Computed values

## GaTi2VO8 (space group Cmcm), (100) surface
band alignment in G0W0 (on r²SCAN's bands) results
ionization energy (G0W0): 8.34 eV
one-shot GW electron affinity at the most stable facet: 5.38 eV

## TlInCl₆(0001) surface (space group P312)
band alignment in G0W0 (on r²SCAN's bands) results
ionization energy (G0W0): 9.75 eV
one-shot GW electron affinity at the most stable facet: 5.23 eV